DFT results

| Crystal | Symmetry | Case | Functional | Remark | Result |
|---|---|---|---|---|---|
| tetragonal CuTi$_6$Zn | No. 123 | neutral Cu-on-Zn antisite defect (Cu$_{Zn}$), calculated in a cell of 32 atoms | PBEsol | - | electronic density of states near the Fermi level (within about 0.4 eV) 1.381 states/eV per atom |
| tetragonal Al$_4$Ca | No. 139 | La on the Ca site (La$_{Ca}$), 1/9 substitution | HSE06 | - | electronic density of states near the Fermi level (within about 0.4 eV) 0.286 states/eV per atom |
| rhombohedral CoPt | No. 160 | Ni on the Co site (Ni$_{Co}$) (site 3 of 4), Ni doping level: 25% | r2SCAN | - | electronic density of states near the Fermi level (within about 0.4 eV) 0.973 states/eV per atom; degree of spin polarisation around E$_F$ -51.93 %; net spin magnetic moment per cell 7.62 μ_B; maximum local spin moment 2.087 μ_B |
| tetragonal LaPd$_6$Sc | No. 123 | neutral Sc-on-La antisite defect (Sc$_{La}$), calculated in a cell of 32 atoms | HSE06 | - | electronic density of states near the Fermi level (within about 0.4 eV) 0.249 states/eV per atom |
| Zr5TiN6 | P-3m1 | - | BEEF-vdW | - | electronic density of states near the Fermi level (within about 0.4 eV) 0.350 states/eV per atom |
| tetragonal CaGa$_5$Pt | No. 123 | Zn on the Ga site (Zn$_{Ga}$) (12-fold site), 1/20 substitution | PBEsol | - | electronic density of states near the Fermi level (within about 0.4 eV) 0.301 states/eV per atom |
| monoclinic CMo$_5$N$_7$Nb$_3$ | No. 6 | - | HSE06 | - | electronic density of states near the Fermi level (within about 0.4 eV) 0.230 states/eV per atom |
| cubic Ca$_6$NSSn$_2$ | No. 225 | - | PBEsol | - | electronic density of states near the Fermi level (within about 0.4 eV) 0.501 states/eV per atom |
| tetragonal In$_2$PPt$_8$ | No. 123 | neutral In-on-Pt antisite defect (In$_{Pt}$) (site 3 of 3), calculated in a cell of 33 atoms | mBEEF | - | electronic density of states near the Fermi level (within about 0.4 eV) 0.301 states/eV per atom |
| orthorhombic CFe$_2$V | No. 33 | - | vdW-DF | doubtful | electronic density of states near the Fermi level (within about 0.4 eV) 0.899 states/eV per atom; degree of spin polarisation around E$_F$ -24.70 %; maximum local spin moment 1.657 μ_B |
| Na2RuF6 | P-31m | neutral F vacancy, 27-atom cell | PBEsol | - | electronic density of states near the Fermi level (within about 0.4 eV) 0.464 states/eV per atom; degree of spin polarisation around E$_F$ -97.62 %; net spin magnetic moment per cell 7 μ_B; maximum local spin moment 1.985 μ_B |
| CMoN2Ta2 | #6 | - | HSE06 | - | electronic density of states near the Fermi level (within about 0.4 eV) 0.141 states/eV per atom |
| hexagonal AlC$_2$SbZr$_4$ | No. 187 | neutral Zr-on-Sb antisite defect (Zr$_{Sb}$), calculated in a cell of 32 atoms | HISS | - | electronic density of states near the Fermi level (within about 0.4 eV) 0.396 states/eV per atom |
| tetragonal AlCoGa$_4$ | No. 140 | Zn on the Al site (Zn$_{Al}$), 1/4 substitution | r2SCAN | - | electronic density of states near the Fermi level (within about 0.4 eV) 0.405 states/eV per atom |
| AgInPd5Sb | #107 | - | optB86b-vdW | - | electronic density of states near the Fermi level (within about 0.4 eV) 0.443 states/eV per atom |
| Ta3Nb5N8 | P-6m2 | C substituting for N (site 1 of 4), 4.17% C | LAK | - | electronic density of states near the Fermi level (within about 0.4 eV) 0.202 states/eV per atom |
| hexagonal BTeZr$_2$ | No. 194 | Br on the Te site (Br$_{Te}$), Br doping level: 12.5% | r²SCAN+SOC | - | electronic density of states near the Fermi level (within about 0.4 eV) 0.409 states/eV per atom |
| monoclinic BaPt$_2$Sb$_2$ | No. 12 | neutral Ba vacancy (V$_{Ba}$), calculated in a cell of 40 atoms | r²SCAN+SOC | - | electronic density of states near the Fermi level (within about 0.4 eV) 0.487 states/eV per atom |
| tetragonal CuNi$_2$Ti | No. 123 | Pt on the Ni site (Pt$_{Ni}$), Pt doping level: 25% | r²SCAN+SOC | - | electronic density of states near the Fermi level (within about 0.4 eV) 0.447 states/eV per atom |
| monoclinic Nb$_2$PdSe$_2$Te$_4$ | No. 8 | - | rVV10 | - | electronic density of states near the Fermi level (within about 0.4 eV) 0.312 states/eV per atom; mixing energy relative to PdNb$_2$Se$_6$ and PdNb$_2$Te$_6$ in the C2/m structure 0.265 meV per atom |
| alpha-AgMgSb | - | Ge on the Sb site (Ge$_{Sb}$), 1/8 substitution | LDA | - | electronic density of states near the Fermi level (within about 0.4 eV) 0.205 states/eV per atom |
| rhombohedral GaIr$_3$La$_2$ | No. 166 | neutral Ga vacancy (V$_{Ga}$), calculated in a cell of 24 atoms | rev-vdW-DF2 | - | electronic density of states near the Fermi level (within about 0.4 eV) 0.572 states/eV per atom |
| triclinic BiSc$_7$Se$_2$Te$_2$ | No. 1 | pair in the middle configuration | HSE06 | - | electronic density of states near the Fermi level (within about 0.4 eV) 0.615 states/eV per atom |
| Co2AgCu | I4/mmm | Ni substituting for Cu, 1 in 9 | PBEsol | - | electronic density of states near the Fermi level (within about 0.4 eV) 1.148 states/eV per atom; degree of spin polarisation around E$_F$ -73.13 %; net spin magnetic moment per cell 31.19 μ_B; maximum local spin moment 1.742 μ_B |